Computed values

Q: What does r2SCAN give for an N vacancy with added H and F near the interface of Si3N4 on the polar faces of GaN (1.2 Å into the amorphous Si3N4 from interface 1, the Ga face, (0001), of GaN against Si3N4) (remark: one site in one model; a metastable level in HSE06; the same calculation in HSE06 missed its lab check)?
A: The (0/-1) charge transition level above the VBM of GaN is 2.29 eV.

Q: What does HISS give for a near-interface interstitial O atom in the Al2O3-on-GaN(0001) stack (0.0 Å into the GaN from interface 2, the N face, (000-1), of GaN against Al2O3, bonded to 3 Ga at charge +2, bonded to 3 Al at charge -2) (remark: one site in one model; a metastable level in HSE06; includes a wider rearrangement of the stack; the defect moves or rebonds away from this site; its depth differs with its charge; the same calculation in HSE06 missed its lab check)?
A: The (+2/+1) charge transition level above the VBM of GaN is 2.10 eV and the (+1/0) charge transition level above the VBM of GaN is 1.37 eV.

Task: estimate the HSE06 result for an N vacancy near the interface of SiO2 on the polar faces of GaN (5.9 Å into the GaN from interface 2, the N face, (000-1), of GaN against SiO2) (remark: one site in one model; a metastable level; this method missed its lab check).
Answer: (+2/+1) charge transition level above the VBM of GaN 0.40 eV

Q: What does HISS give for O vacancy close to the GaN(0001)/Al2SiO5 interface (2.6 Å into the amorphous Al2SiO5 from interface 1, the Ga face, (0001), of GaN against Al2SiO5, at a site bonded to 2 Si) (remark: one site in one model; a metastable level in HSE06; a nearby site is lower; a lower state of another sort isn't counted; not converged with the cell's size; the same calculation in HSE06 missed its lab check)?
A: The (+1/0) charge transition level above the VBM of GaN is 2.74 eV.